Calculated properties

* RbCl [Pm-3m], +3% biaxial strain in the (111) plane, other dimensions held: hybrid DFT (HSE06) calculated band gap Eg 5.8 eV [experiment: unstrained RbCl (Fm-3m): band gap 8.3 eV]